{"formula": "a 5-layer stack of WS2 in AbA BcB CaC AcA CbC stacking", "case": "sites lettered from the bottom, anions in capitals", "xc": "LDA", "remark": "not checked against measurements", "vertical distance between the adjacent surface atomic planes of layers 1 and 2, counted from the bottom [angstrom]": 2.936, "vertical distance between the adjacent surface atomic planes of layers 2 and 3, counted from the bottom [angstrom]": 2.940, "vertical distance between the adjacent surface atomic planes of layers 3 and 4, counted from the bottom [angstrom]": 2.953, "vertical distance between the adjacent surface atomic planes of layers 4 and 5, counted from the bottom [angstrom]": 2.938}
{"formula": "4-layer stack of H-MoTe2 in AbA BcB AbA BcB stacking", "case": "sites labeled bottom to top, uppercase for anions and lowercase for cations", "xc": "LDA", "remark": "not checked against measurements", "vertical distance between the adjacent surface atomic planes of layers 1 and 2, counted from the bottom [angstrom]": 3.332, "vertical distance between the adjacent surface atomic planes of layers 2 and 3, counted from the bottom [angstrom]": 3.343, "vertical distance between the adjacent surface atomic planes of layers 3 and 4, counted from the bottom [angstrom]": 3.336}